Calculated properties

GFN1-xTB (tight binding) run on Co3IrSi4 (R3) finished: elastic stiffness c44 = 66.47 GPa, νH = 0.338, polycrystalline longitudinal elastic wave velocity vl = 5.604 km s⁻¹, S-wave velocity of the polycrystalline material = 2.770 km s⁻¹, Debye characteristic temperature from elastic data = 400.3 K
SevenNet-0 (machine-learned potential) run on Mg₂Zn₃O₅ (No. 160) finished: elastic stiffness c44 = 35.60 GPa
AM05 run on cubic VC finished: elastic stiffness c44 = 195.2 GPa, νH = 0.219, polycrystalline longitudinal elastic wave velocity vl = 10.24 km s⁻¹, S-wave velocity of the polycrystalline material = 6.141 km s⁻¹, Debye characteristic temperature from elastic data = 981.2 K [lab value: Poisson's ratio 0.22 (298 K)]
MACE-MPA-0 (machine-learned potential) run on CoNi₄Si₁₀ (No. 166) finished: elastic stiffness c44 = 50.29 GPa, νH = 0.355, polycrystalline longitudinal elastic wave velocity vl = 7.210 km s⁻¹, S-wave velocity of the polycrystalline material = 3.420 km s⁻¹, Debye characteristic temperature from elastic data = 483.0 K